Task: estimate the r2SCAN+rVV10 result for CsNb<sub>6</sub>P<sub>3</sub>S<sub>6</sub> (P-62m, #189).
Answer: E<sub>f</sub> -1.3 eV/atom

Task: estimate the r2SCAN+U, at the ground state's structure result for tristrontium silicate (Sr<sub>3</sub>SiO<sub>5</sub>) (P4/ncc, #130).
Answer: predicted Ce³⁺ 5d level position below the host CBM 1.38 eV